Computed values

We ran r²SCAN on Mg3Au4Al2 (C2/m) and found that its average atomic basin volume of magnesium from Bader analysis is 5.8 Å3, its average atomic basin volume of gold from Bader analysis is 31.4 Å3 and its average atomic basin volume of aluminum from Bader analysis is 9.4 Å3.

When V3TiO8 (Cc) is calculated with r2SCAN+U, the average atomic basin volume of titanium from Bader analysis is 7.2 Å3, the average atomic basin volume of vanadium from Bader analysis is 7.1 Å3 and the average atomic basin volume of oxygen from Bader analysis is 13.6 Å3.

We ran r²SCAN on K4PuO6 (R-3c) and found that its average atomic basin volume of potassium from Bader analysis is 20.1 Å3, its average atomic basin volume of plutonium from Bader analysis is 12.2 Å3 and its average atomic basin volume of oxygen from Bader analysis is 17.3 Å3.

When Ag2Ga3 (P-3m1) is calculated with r²SCAN, the average atomic basin volume of silver from Bader analysis is 19.4 Å3 and the average atomic basin volume of gallium from Bader analysis is 18.3 Å3.

We ran r²SCAN on Zr4RhCu (P4/mmm) and found that its average atomic basin volume of zirconium from Bader analysis is 17.9 Å3, its average atomic basin volume of rhodium from Bader analysis is 23.0 Å3 and its average atomic basin volume of copper from Bader analysis is 20.0 Å3.

When CaCuZn6 (P4/mmm) is calculated with r²SCAN, the average atomic basin volume of calcium from Bader analysis is 14.5 Å3, the average atomic basin volume of copper from Bader analysis is 14.9 Å3 and the average atomic basin volume of zinc from Bader analysis is 18.1 Å3.

When Y3Bi2As (I4/mmm) is calculated with r2SCAN+rVV10, the average atomic basin volume of yttrium from Bader analysis is 16.9 Å3, the average atomic basin volume of bismuth from Bader analysis is 42.7 Å3 and the average atomic basin volume of arsenic from Bader analysis is 37.6 Å3.

When Pt2Fe3 (P4/mmm) is calculated with r²SCAN, the average atomic basin volume of iron from Bader analysis is 10.6 Å3 and the average atomic basin volume of platinum from Bader analysis is 17.9 Å3.

We ran r2SCAN+U+rVV10 on InVBr3 (Pnma) and found that its average atomic basin volume of indium from Bader analysis is 28.6 Å3, its average atomic basin volume of vanadium from Bader analysis is 12.3 Å3 and its average atomic basin volume of bromine from Bader analysis is 32.3 Å3.

We ran r²SCAN on Zr2NiOsBi2 (I-42d) and found that its average atomic basin volume of zirconium from Bader analysis is 15.6 Å3, its average atomic basin volume of nickel from Bader analysis is 17.3 Å3, its average atomic basin volume of osmium from Bader analysis is 25.1 Å3 and its average atomic basin volume of bismuth from Bader analysis is 27.3 Å3.

When GaPt8Ba3 (R3m) is calculated with r²SCAN, the average atomic basin volume of barium from Bader analysis is 21.5 Å3, the average atomic basin volume of platinum from Bader analysis is 20.7 Å3 and the average atomic basin volume of gallium from Bader analysis is 17.5 Å3.

When Ga3LaCaOS6 (P2_1) is calculated with r²SCAN, the average atomic basin volume of calcium from Bader analysis is 14.2 Å3, the average atomic basin volume of lanthanum from Bader analysis is 21.1 Å3, the average atomic basin volume of gallium from Bader analysis is 12.0 Å3, the average atomic basin volume of oxygen from Bader analysis is 15.3 Å3 and the average atomic basin volume of sulfur from Bader analysis is 29.4 Å3.

We ran r²SCAN on ThCu2Na2Se4 (C2/m) and found that its average atomic basin volume of sodium from Bader analysis is 10.4 Å3, its average atomic basin volume of copper from Bader analysis is 14.4 Å3, its average atomic basin volume of thorium from Bader analysis is 21.2 Å3 and its average atomic basin volume of selenium from Bader analysis is 34.8 Å3.

When GaIrFeV (F-43m) is calculated with r²SCAN, the average atomic basin volume of vanadium from Bader analysis is 9.4 Å3, the average atomic basin volume of iron from Bader analysis is 11.8 Å3, the average atomic basin volume of iridium from Bader analysis is 20.0 Å3 and the average atomic basin volume of gallium from Bader analysis is 11.5 Å3.

When Ag3Sn4 (C2/m) is calculated with r²SCAN, the average atomic basin volume of silver from Bader analysis is 19.9 Å3 and the average atomic basin volume of tin from Bader analysis is 26.1 Å3.

We ran r²SCAN on Au9Ag2Pt (P4/mmm) and found that its average atomic basin volume of platinum from Bader analysis is 17.4 Å3, its average atomic basin volume of silver from Bader analysis is 15.1 Å3 and its average atomic basin volume of gold from Bader analysis is 17.7 Å3.

We ran r²SCAN on AlPtLa (P-62m) and found that its average atomic basin volume of lanthanum from Bader analysis is 21.1 Å3, its average atomic basin volume of platinum from Bader analysis is 31.4 Å3 and its average atomic basin volume of aluminum from Bader analysis is 13.1 Å3.

When Al4ZnCo5 (P4/mmm) is calculated with r²SCAN, the average atomic basin volume of cobalt from Bader analysis is 16.6 Å3, the average atomic basin volume of zinc from Bader analysis is 11.2 Å3 and the average atomic basin volume of aluminum from Bader analysis is 5.0 Å3.

We ran r²SCAN on NaCl3 (Pm-3n) and found that its average atomic basin volume of sodium from Bader analysis is 9.2 Å3 and its average atomic basin volume of chlorine from Bader analysis is 24.1 Å3.

When Star-of-David 1T-TaSe2 (P-1) is calculated with r2SCAN+rVV10, the average atomic basin volume of tantalum from Bader analysis is 13.6 Å3 and the average atomic basin volume of selenium from Bader analysis is 26.7 Å3.

We ran r²SCAN on V5SiC2 (I4/mcm) and found that its average atomic basin volume of vanadium from Bader analysis is 9.5 Å3, its average atomic basin volume of silicon from Bader analysis is 17.3 Å3 and its average atomic basin volume of carbon from Bader analysis is 10.1 Å3.

We ran r²SCAN on Ti3Co2 (P4/mmm) and found that its average atomic basin volume of titanium from Bader analysis is 12.0 Å3 and its average atomic basin volume of cobalt from Bader analysis is 17.1 Å3.

We ran r2SCAN+U on MgV4O8 (Pm) and found that its average atomic basin volume of magnesium from Bader analysis is 4.6 Å3, its average atomic basin volume of vanadium from Bader analysis is 7.5 Å3 and its average atomic basin volume of oxygen from Bader analysis is 12.9 Å3.

When Li2MnV(PO4)2F2 (P-1) is calculated with r2SCAN+U, the average atomic basin volume of lithium from Bader analysis is 3.2 Å3, the average atomic basin volume of manganese from Bader analysis is 7.8 Å3, the average atomic basin volume of vanadium from Bader analysis is 7.7 Å3, the average atomic basin volume of phosphorus from Bader analysis is 2.8 Å3, the average atomic basin volume of oxygen from Bader analysis is 15.0 Å3 and the average atomic basin volume of fluorine from Bader analysis is 13.3 Å3.

When Pd12ZrHf3 (P4/mmm) is calculated with r²SCAN, the average atomic basin volume of hafnium from Bader analysis is 12.4 Å3, the average atomic basin volume of zirconium from Bader analysis is 12.4 Å3 and the average atomic basin volume of palladium from Bader analysis is 17.0 Å3.

When Pu2PaBa3O9 (C2/m) is calculated with r2SCAN+U, the average atomic basin volume of barium from Bader analysis is 24.8 Å3, the average atomic basin volume of protactinium from Bader analysis is 15.4 Å3, the average atomic basin volume of plutonium from Bader analysis is 16.9 Å3 and the average atomic basin volume of oxygen from Bader analysis is 15.2 Å3.

When C12H14Cl2N2Pd (P-1) is calculated with r2SCAN+rVV10, the average atomic basin volume of nitrogen from Bader analysis is 11.7 Å3, the average atomic basin volume of hydrogen from Bader analysis is 6.3 Å3, the average atomic basin volume of palladium from Bader analysis is 18.5 Å3, the average atomic basin volume of carbon from Bader analysis is 10.2 Å3 and the average atomic basin volume of chlorine from Bader analysis is 32.1 Å3.

We ran r2SCAN+rVV10 on Rb2Bi2PaS6 (C2/m) and found that its average atomic basin volume of rubidium from Bader analysis is 28.7 Å3, its average atomic basin volume of bismuth from Bader analysis is 22.1 Å3, its average atomic basin volume of protactinium from Bader analysis is 20.5 Å3 and its average atomic basin volume of sulfur from Bader analysis is 33.2 Å3.

We ran r²SCAN on Al3ZnPt2 (Pmc2_1) and found that its average atomic basin volume of platinum from Bader analysis is 29.2 Å3, its average atomic basin volume of zinc from Bader analysis is 12.8 Å3 and its average atomic basin volume of aluminum from Bader analysis is 6.2 Å3.

We ran r²SCAN on AlZnAg6 (P4/mmm) and found that its average atomic basin volume of silver from Bader analysis is 17.8 Å3, its average atomic basin volume of zinc from Bader analysis is 13.9 Å3 and its average atomic basin volume of aluminum from Bader analysis is 11.9 Å3.

When GaCuPt6 (P4/mmm) is calculated with r²SCAN, the average atomic basin volume of platinum from Bader analysis is 16.2 Å3, the average atomic basin volume of copper from Bader analysis is 10.0 Å3 and the average atomic basin volume of gallium from Bader analysis is 10.0 Å3.

We ran r²SCAN on ZrTiCo4 (F-43m) and found that its average atomic basin volume of zirconium from Bader analysis is 13.4 Å3, its average atomic basin volume of titanium from Bader analysis is 10.7 Å3 and its average atomic basin volume of cobalt from Bader analysis is 13.8 Å3.